Calculated properties

We ran MACE-MPA-0 (machine-learned potential) on tetragonal Pt$_4$NiAg (P4/mmm, #123) and found that its G$_{VRH}$ is 64.89 GPa, its Young's modulus (Voigt–Reuss–Hill average) is 175.6 GPa, its elastic stiffness constant C$_{11}$ is 337.6 GPa, its elastic stiffness constant C$_{12}$ is 110.2 GPa, its elastic stiffness constant C$_{13}$ is 162.6 GPa and its elastic stiffness constant C$_{33}$ is 250.1 GPa.